| compound | space group | case | theory | result |
|---|---|---|---|---|
| Lu5BiSe4 | Immm | in the Sc5BiSe4 lattice | PET-OMat-S (machine-learned potential) | bulk modulus K 106 GPa |
| MnRhNiGa | Pmmm | - | PBEsol+SOC | net magnetic moment μ 1.11 Bohr magnetons per atom |